When AuV [#123] is calculated with optPBE-vdW (remark: not the ground state; doubtful), the formation energy per atom is 0.1 eV atom⁻¹.